DFT results

When a vacancy on the Ti sublattice in TiSi2 (titanium disilicide) (space group Cmcm, No. 63) is calculated with RPBE + transition-state theory with r2SCAN vibrations (remark: the same calculation in r2SCAN missed its lab check on diffusion in compounds; a lower path may exist), the base-10 logarithm of the c-axis defect diffusivity in cm²/s at 300 °C is -32.5.
We ran r2SCAN + transition-state theory with r2SCAN vibrations on Al–vacancy pair on the Ta sublattice in Al3Ta (tantalum trialuminide) (space group I4/mmm, No. 139) (D022 structure) (remark: this method missed its lab check on diffusion in compounds) and found that its lg D of the defect itself, ⊥ c, 300 °C, D in cm² s⁻¹ is -42.5.
We ran PBEsol + transition-state theory with r2SCAN vibrations on a vacancy on the Si sublattice in YSi (yttrium monosilicide) (space group Cmcm, No. 63) (remark: the same calculation in r2SCAN missed its lab check on diffusion in compounds; a lower path may exist) and found that its log10 of the defect diffusion coefficient along the a axis in cm²/s at 300 °C is -37.1.
We ran PBEsol + transition-state theory with r2SCAN vibrations on interstitial Al in Al3V (space group I4/mmm) (D022 structure) (remark: the same calculation in r2SCAN missed its lab check on diffusion in compounds; a lower path may exist) and found that its base-10 logarithm of the c-axis defect diffusivity in cm²/s at 300 °C is -9.3.